crystal  space group  system  method  result
ZrIrSi  P-62m  -  r2SCAN meta-GGA  electronic DOS in a window of about ±0.2 eV centered on the Fermi energy 0.432 states/eV per atom
tetragonal intermetallic ScPt₂Cu  P4/mmm, No. 123  in the unit cell of ScPt₂Hg  vdW-DF3-opt2  electronic DOS in a window of about ±0.2 eV centered on the Fermi energy 0.206 states/eV per atom; mean Fermi speed 5.402 10⁵ m/s
tetragonal In₂Al₂PSb₃  P4mm, No. 99  -  r2SCAN meta-GGA  electronic DOS in a window of about ±0.2 eV centered on the Fermi energy 0.428 states/eV per atom
tetragonal intermetallic Mg₂Zr₂Mn  I4/mmm, No. 139  uniaxial [110] strain of -3%  r2SCAN meta-GGA  electronic DOS in a window of about ±0.2 eV centered on the Fermi energy 0.671 states/eV per atom